Simulation summary

[HSE06] IrCa3O6 [No. 14]: computed band gap = 1.9 eV
[HSE06] Ni2IrO5 [P-1]: computed band gap = 0.9 eV
[r2SCAN+rVV10] AuAgCF6 [No. 186]: computed band gap = 2.3 eV
[r2SCAN] Ru4Si3 [No. 62], no spin: computed band gap = 0.0 eV
[HSE06] Sn5Be4As4 [No. 216]: computed band gap = 1.9 eV
[r2SCAN] Sc3TmO6 [No. 73] (remark: 4f levels left out): computed band gap = 4.6 eV
[r2SCAN+U] NiLi5O4 [No. 59]: computed band gap = 2.3 eV
[DD-r2SCANH] magnesium metasilicate post-perovskite [No. 63]: computed band gap = 9.0 eV; vs measured: MgSiO3 (enstatite, Pbca): band gap = 8.8 eV (300 K, normal-incidence specular reflectance)